Q: What does r²SCAN give for ScRuSn [Cmcm]?
A: The states at Fermi level with spin-orbit coupling is 0.52 per eV per atom.

Q: What does r2SCAN+rVV10 give for C4H10CdN6OS2 [P2/c]?
A: The hole mass (along b) is 0.84 m_e and the hole mass (at 2° from c) is 18 m_e.

Task: estimate the r²SCAN result for orthorhombic LaY2Rh2 [Cmcm, #63].
Answer: permittivity at 633 nm (ε1) 1.0 and permittivity at 633 nm (ε2) 20

Q: What does r²SCAN give for Y3Ni2Al9 [Immm]?
A: The absorption of a small sphere in water (400 to 700 nm) is 13 μm²/μm³ and the absorption of a small sphere in water (700 to 1350 nm) is 4.7 μm²/μm³.

Q: What does r²SCAN give for RaSrPb2O6 [Pmc21]?
A: The electron density of states mass is 0.60 m_e, the effective density of conduction states at 300 K is 1.2e+19 per cm³, the distance to the next conduction band is 2.24 eV, the hole mass is 2.0 m_e, the hole density of states mass is 6.1 m_e and the effective density of valence states at 300 K is 3.7e+20 per cm³.

Task: estimate the r2SCAN+rVV10 shifted to the HSE06 gap result for monoclinic C5HBrClN3S [P21/c, #14].
Answer: onset of direct absorption at 1 per μm 2.85 eV, calculated onset above band gap 0.02 eV, onset of direct absorption at 10 per μm 2.98 eV, direct absorption at 589 nm 0.00 per μm and efficiency of an ideal solar cell 0.5 μm thick by direct absorption 6.4 %

Task: estimate the r²SCAN result for monoclinic HfZr4Ru [C2/m, #12].
Answer: plasma frequency 2.94 eV, rms Fermi velocity 3.18 ×10⁵ m/s, resistivity times mean free path 19.9 ×10⁻¹⁶ Ω m², lowest plasma frequency 2.70 eV, highest plasma frequency 3.23 eV and resistivity times mean free path along best axis 16.1 ×10⁻¹⁶ Ω m²

Task: estimate the r2SCAN+rVV10 result for monoclinic C9H19BN4O5 [Cc, #9].
Answer: mean electron effective mass 1.20 electron masses

Task: estimate the r²SCAN result for tetragonal PrSF [P4/nmm, #129].
Answer: mean Bader charge (Pr) 2.14 e, mean Bader charge (S) -1.30 e and mean Bader charge (F) -0.85 e

Task: estimate the r²SCAN result for Yb2YTaO7 [Cmcm].
Answer: nearest neighbours (Ta–O) 1.97 Å, nearest neighbours (Yb–O) 2.15 Å and nearest neighbours (Y–O) 2.30 Å

Task: estimate the r²SCAN result for BeGeN2 [I-42d].
Answer: distance to the next valence band 0.00 eV

Task: estimate the r2SCAN+rVV10 result for cubic Fr2LiPmI6 [Fm-3m, #225].
Answer: volume 43.3 Å³ per atom

Task: estimate the r2SCAN+rVV10 result for Na2In2Se3S [C2].
Answer: electron mass (at 11° from a) 0.25 m_e and electron mass (across that direction) 0.26 m_e

Task: estimate the r²SCAN result for tetragonal Hf2MnCo [P4/mmm, #123].
Answer: calculated band gap with spin-orbit coupling 0.00 eV

Task: estimate the r²SCAN result for Mg12RhZn6 [R-3].
Answer: states at the Fermi level 0.32 per eV per atom

Task: estimate the r2SCAN + SOC result for monoclinic RaPbI4 [C2/m, #12].
Answer: valence spin splitting 0.00 meV, valence spin splitting coefficient α 0.00 eV Å, conduction spin splitting 0.00 meV and conduction spin splitting coefficient α 0.00 eV Å